Au<sub>4</sub>InGe [P-6m2, hexagonal] was studied in BLYP (remark: doubtful: it includes the strain energy of another functional's geometry), where its formation energy equals 0.08 eV per atom.